First-principles data

| compound | space group | case | functional | result |
|---|---|---|---|---|
| Ti3Ru2Al | P4/mmm | - | HSE06 hybrid DFT | formation energy -0.7 eV/atom |
| Sc3YN2 | P6_3/mmc, hexagonal | at p = 4 GPa | r2SCAN meta-GGA | volume 16 Å³/atom |
| WFeIr2 | P4/mmm, tetragonal | with the lattice vectors of NbFeIr2 | r2SCAN meta-GGA | density of states within about 0.2 eV of the Fermi level 0.476 states/eV per atom; mean Fermi velocity 4.782 10⁵ m/s; spin polarisation near the Fermi level -19.95 %; largest spin moment on one atom 2.818 μB |
| Ru2RhNi2Al5 | R-3m, rhombohedral | - | SevenNet-l3i5 (machine-learned potential) | volume 13 Å³/atom |